Simulation summary

silicon-rich a-SiN:H ([H] = 13 at.%, cell composition Si$_{52}$N$_{56}$H$_{16}$), reaction Si-N + HCl → Si-Cl + H-N of one molecule with one Si-N bond, one bond picked for low E$_{TS}$, r = 1.78 Å, attacked Si coordination: 3 N + 1 Si, leaving N coordination: 3 Si at 103°/113° to the bond / PBE0-D3(BJ) on r²SCAN+rVV10 geometries (remark: the same calculation in r2SCAN+rVV10 missed its lab check on reaction energies; the glass is a bond-switching model; the attacked bond doesn't fully break) / Δ$_{r}$E relative to the infinitely separated molecule and glass, negative if exoergic -0.87 eV
CH$_{3}$OH* → CH$_{2}$OH* + H* on Ru(0001) precovered with 5.9 CO/nm², slab cell with a surface area of 1.02 nm² / rev-vdW-DF2 (remark: not checked against measurements) / reaction energy E$_{rxn}$, non-interacting separate adsorbates -0.11 eV